Simulation summary

Crystal & Symmetry & System & Method & Remark & Theoretical band gap [eV] \\
\hline
GeBi2STe3 & - & two-dimensional crystal, uniaxial strain ε_yy = +3%, y in-plane and ⊥ shortest lattice vector & hybrid DFT (HSE06) & doubtful: the k-points may have missed a band edge, or a crossing of bands & 0.4 \\
Au4NF & P-43m & at 10 GPa & PW91 & - & 0.0 \\
trigonal PbCdS2 & P3m1 & - & DFT-PBEsol & - & 1.0 \\
SnAl2GeO6 & R3 & +2.4% biaxial strain in the (0001) plane, other dimensions held & PBE0@PBE & - & 3.0 \\